Calculated properties

According to PET-OMat-S (machine-learned potential), a sheet of Ni2Ga2S4Br3Cl has an energy of mixing from NiGaS2Br2 and NiGaS2Cl2 as such sheets of 4.668 meV/atom.

According to LDA, a two-dimensional crystal of NiGaS2BrCl (remark: doubtful: it includes the strain energy of another functional's geometry) has an energy of mixing from NiGaS2Br2 and NiGaS2Cl2 as such sheets of -1.701 meV/atom.